Calculated properties

Crystal	Space group	Case	Functional	a-axis lattice constant [angstrom]	c-axis length [angstrom]	Average distance from the dopant site to its 6 nearest neighbors [angstrom]	Change in average atomic volume [%]
HfSe	I4_1md, tetragonal	point defect Pb_Hf, 1 in 18	DFT-r2SCAN	3.591	12.30	2.897	2.433